Compound  Space group  System  Functional  Remark  Result
Cu4AlSn  F-43m  -  PBEsol  -  intraband plasma frequency ωp (isotropic average) 6.183 eV; ρ × λ (directional average) 12.50 10⁻¹⁶ Ω m²
Mg4ZnGa  P4/mmm  -  r2SCAN  -  intraband plasma frequency ωp (isotropic average) 8.126 eV; intraband plasma frequency ωp (E ∥ ab) 8.213 eV; c-axis Drude plasma frequency 7.951 eV; ρ × λ (directional average) 9.702 10⁻¹⁶ Ω m²; ρλ perpendicular to the c-axis 9.520 10⁻¹⁶ Ω m²; ρ × λ parallel to the c axis 10.09 10⁻¹⁶ Ω m²
HfNbPd  P4/nmm  on the lattice of HfNbAg  PBEsol  doubtful  intraband plasma frequency ωp (isotropic average) 4.150 eV; intraband plasma frequency ωp (E ∥ ab) 4.236 eV
LaInO  P4/nmm  -  PBEsol  -  intraband plasma frequency ωp (isotropic average) 4.261 eV; intraband plasma frequency ωp (E ∥ ab) 5.100 eV; c-axis Drude plasma frequency 1.560 eV; ρ × λ (directional average) 17.32 10⁻¹⁶ Ω m²; ρλ perpendicular to the c-axis 12.46 10⁻¹⁶ Ω m²; ρ × λ parallel to the c axis 78.62 10⁻¹⁶ Ω m²
ScRhCu4  F-43m  -  PBEsol  -  intraband plasma frequency ωp (isotropic average) 3.815 eV; ρ × λ (directional average) 12.65 10⁻¹⁶ Ω m²; Poisson's ratio (Voigt–Reuss–Hill average) 0.329; speed of sound (longitudinal, polycrystalline) 5.361 km s⁻¹; transverse elastic wave velocity in the polycrystal 2.707 km s⁻¹; ΘD (elastic) 384.4 K
LaAg5  F-43m  -  PBEsol  doubtful  intraband plasma frequency ωp (isotropic average) 2.938 eV
Ti3SnC  Pm-3m  -  PBEsol  -  intraband plasma frequency ωp (isotropic average) 1.797 eV; ρ × λ (directional average) 22.77 10⁻¹⁶ Ω m²; Poisson's ratio (Voigt–Reuss–Hill average) 0.378; speed of sound (longitudinal, polycrystalline) 5.969 km s⁻¹; transverse elastic wave velocity in the polycrystal 2.646 km s⁻¹; ΘD (elastic) 362.3 K
Ti3Si  Pm-3m  -  PBEsol  -  intraband plasma frequency ωp (isotropic average) 3.743 eV; ρ × λ (directional average) 10.72 10⁻¹⁶ Ω m²
ZrV4W  F-43m  -  PBEsol  -  intraband plasma frequency ωp (isotropic average) 2.937 eV; ρ × λ (directional average) 10.09 10⁻¹⁶ Ω m²; Poisson's ratio (Voigt–Reuss–Hill average) 0.430; speed of sound (longitudinal, polycrystalline) 5.152 km s⁻¹; transverse elastic wave velocity in the polycrystal 1.806 km s⁻¹; ΘD (elastic) 248.7 K
LuZn2In  Fm-3m  -  r2SCAN  doubtful  intraband plasma frequency ωp (isotropic average) 4.150 eV
Ga2SbN2As  P3m1  on the lattice of Ga2AlN2As  PBEsol  doubtful  intraband plasma frequency ωp (isotropic average) 4.064 eV; intraband plasma frequency ωp (E ∥ ab) 4.512 eV; ρ × λ parallel to the c axis 27.00 10⁻¹⁶ Ω m²
W2IrPt  P4/mmm  -  r2SCAN  -  intraband plasma frequency ωp (isotropic average) 6.280 eV; intraband plasma frequency ωp (E ∥ ab) 6.915 eV; ρ × λ (directional average) 10.36 10⁻¹⁶ Ω m²; ρλ perpendicular to the c-axis 8.713 10⁻¹⁶ Ω m²; ρ × λ parallel to the c axis 16.62 10⁻¹⁶ Ω m²